Simulation summary

elementary step H$_{2}$* + Br* -> HBr* + H* on the Si-terminated HfSi(210) surface (axes b < c < a) | RPBE//rev-vdW-DF2 (remark: probably too high; no saddle, and the path may rise further) | forward barrier on the proposed reaction coordinate, measured from the reactants adsorbed apart from each other 2.06 eV
MoNBr$_{2}$* + H* → MoNBr* + HBr* on the Mo/N-terminated β-Mo$_{2}$N(001) surface | r²SCAN+rVV10//rev-vdW-DF2 (remark: the same calculation in rev-vdW-DF2 missed its lab check; no saddle, and the path may rise further) | forward barrier on the proposed reaction coordinate, measured from the reactants adsorbed apart from each other 2.62 eV
reaction Ni(tmeda)Cl* + AlH(CH3)2Cl* → NiH(tmeda)Cl* + Al(CH3)2Cl* on Al-terminated NiAl(100), tmeda: tetramethylethylenediamine | RPBE//rev-vdW-DF2 (remark: a bond is so stretched that an adsorbate may be little more than its pieces; the barrier may be far too high, as the path may not begin at the reactant's lowest pose; no saddle, as the path falls straight to the products) | forward barrier on the proposed reaction coordinate, measured from the reactants adsorbed apart from each other 0.83 eV
elementary step RhCl(CO)$_{2}$* + Al* ⟶ Rh(CO)$_{2}$* + AlCl* on Al-precovered Rh(111) at 11.9 Al per nm², simulation cell of 1.01 nm² in the surface plane | optB88-vdW//rev-vdW-DF2 (remark: the same calculation in rev-vdW-DF2 missed its lab check on clean surfaces' barriers; a bond is so stretched that an adsorbate may be little more than its pieces; an adsorbed state may be short-lived; it may split as it lands; the surface itself rearranges; the layer rearranges into a higher form than its reference, and a lower one may exist; the search may have missed a lower arrangement of the layer; the barrier may be too low, as DFT didn't follow the whole path; no saddle, as the path falls straight to the products) | forward barrier on the proposed reaction coordinate, measured from the reactants adsorbed apart from each other 0.16 eV
reaction Ti(CH3CH(CH3)O)2* + H* → Ti(CH3CH(CH3)O)* + CH3CH(CH3)OH* on Si/Ti-terminated C54-TiSi2(131) (axes a < b < c) | optB88-vdW//rev-vdW-DF2 (remark: the same calculation in rev-vdW-DF2 missed its lab check; no saddle was found on the path) | forward barrier on the proposed reaction coordinate, measured from the reactants adsorbed apart from each other 2.20 eV
the reaction MoBr2* + H* → MoBr* + HBr* on Mo/Si-terminated tetragonal MoSi2(110) | optB88-vdW//rev-vdW-DF2 (remark: the same calculation in rev-vdW-DF2 missed its lab check; no saddle, and the path may rise further) | forward barrier on the proposed reaction coordinate, measured from the reactants adsorbed apart from each other 2.01 eV